Simulation summary

polar orthorhombic (Pca21) ZrO2 with Zn on 3.12% of the cation sites and compensating vacancies on 1.56% of the O sites, (001) film at +2% biaxial strain, one quasi-random Zr31ZnO63 cell | r2SCAN+rVV10 | mean Born charge of zinc 2.39 e | mean Born charge of zirconium 5.34 e | mean Born charge of oxygen -2.67 e
magnesium-doped wurtzite ZnS (16.7% of cation sites), stress-free, Zn40Mg8S48 SQS supercell, one configuration | r2SCAN+rVV10 | mean Born effective charge of Zn, ⊥ c 1.92 e | mean transverse (Born) effective charge Z*_T of Zn for displacement and polarization along c 2.01 e | mean Born effective charge of Mg, ⊥ c 1.94 e | mean transverse (Born) effective charge Z*_T of Mg for displacement and polarization along c 2.03 e | mean Born effective charge of S, ⊥ c -1.92 e | mean transverse (Born) effective charge Z*_T of S for displacement and polarization along c -2.01 e
calcium-doped wurtzite ZnO (25% of cation sites), (0001)-oriented film at +2% biaxial strain, single Zn36Ca12O48 special quasirandom structure | r2SCAN+rVV10 | mean Born effective charge of Zn, ⊥ c 2.07 e | mean transverse (Born) effective charge Z*_T of Zn for displacement and polarization along c 2.05 e | mean Born effective charge of Ca, ⊥ c 2.23 e | mean transverse (Born) effective charge Z*_T of Ca for displacement and polarization along c 2.37 e | mean Born effective charge of O, ⊥ c -2.11 e | mean transverse (Born) effective charge Z*_T of O for displacement and polarization along c -2.13 e